First-principles data

Crystal  Symmetry  System  Theory  Remark  Result
tetragonal NbAl3  I4/mmm, #139  gallium diffusing by the vacancy mechanism, on Al's site, paired with a vacancy of Al, rich limits set by the pure elements or spontaneous vacancies, ignoring other compounds  r2SCAN  this method missed its lab check; diffusion in real samples may be far faster  Nb-rich activation energy for diffusion via equilibrium vacancies 2.90 eV; Al-rich activation energy for diffusion via equilibrium vacancies 3.54 eV
HfC  Fm-3m  Rh migration by the vacancy mechanism, on Hf's site, paired with a vacancy of Hf, rich limits set by the pure elements or spontaneous vacancies, ignoring other compounds  PBEsol on r2SCAN geometries  the same calculation in r2SCAN missed its lab check; a lower path may be missing; diffusion in real samples may be far faster  Hf-rich activation energy for diffusion via equilibrium vacancies 11.20 eV; C-rich activation energy for diffusion via equilibrium vacancies 9.98 eV
cubic RhAl  Pm-3m, #221  germanium diffusing by the vacancy mechanism, on Al's site, paired with a vacancy of Al, rich limits set by the pure elements or spontaneous vacancies, ignoring other compounds  optB86b-vdW on r2SCAN geometries  the same calculation in r2SCAN missed its lab check; an upper bound; diffusion in real samples may be far faster  Rh-rich activation energy for diffusion via equilibrium vacancies 1.71 eV; Al-rich activation energy for diffusion via equilibrium vacancies 3.44 eV
orthorhombic Ni2Si  Pnma, #62  copper diffusing by the vacancy mechanism, on Ni's site, paired with a vacancy of Ni, axes b < a < c, rich limits set by the pure elements or spontaneous vacancies, ignoring other compounds  RPBE on r2SCAN geometries  the same calculation in r2SCAN missed its lab check; diffusion in real samples may be far faster  Ni-rich activation energy for diffusion via equilibrium vacancies 2.11 eV; Si-rich activation energy for diffusion via equilibrium vacancies 1.34 eV
Ta2C  P-3m1  Cr migration by the vacancy mechanism, on Ta's site, paired with a vacancy of Ta, rich limits set by the pure elements or spontaneous vacancies, ignoring other compounds  PBEsol on r2SCAN geometries  the same calculation in r2SCAN missed its lab check; diffusion in real samples may be far faster  Ta-rich activation energy for diffusion via equilibrium vacancies 8.72 eV; C-rich activation energy for diffusion via equilibrium vacancies 7.72 eV
trigonal Ni2Al3  P-3m1, #164  beryllium diffusing by the vacancy mechanism, on Ni's site, paired with a vacancy of Ni, rich limits set by the pure elements or spontaneous vacancies, ignoring other compounds  PBEsol on r2SCAN geometries  the same calculation in r2SCAN missed its lab check; the whole cell distorts, so it may depend on the cell's size; an upper bound; diffusion in real samples may be far faster  Ni-rich activation energy for diffusion via equilibrium vacancies 4.52 eV; Al-rich activation energy for diffusion via equilibrium vacancies 2.97 eV
cubic CoSi2  Fm-3m, #225  indium diffusing by the vacancy mechanism, on Si's site, paired with a vacancy of Si, rich limits set by the pure elements or spontaneous vacancies, ignoring other compounds  optB86b-vdW on r2SCAN geometries  the same calculation in r2SCAN missed its lab check; may not be converged with the cell's size; diffusion in real samples may be far faster  Co-rich activation energy for diffusion via equilibrium vacancies 2.53 eV; Si-rich activation energy for diffusion via equilibrium vacancies 3.20 eV
AuAl2  Fm-3m  Mg migration by the vacancy mechanism, on Al's site, paired with a vacancy of Al, rich limits set by the pure elements or spontaneous vacancies, ignoring other compounds  RPBE on r2SCAN geometries  the same calculation in r2SCAN missed its lab check; diffusion in real samples may be far faster  Au-rich activation energy for diffusion via equilibrium vacancies 1.74 eV; Al-rich activation energy for diffusion via equilibrium vacancies 2.37 eV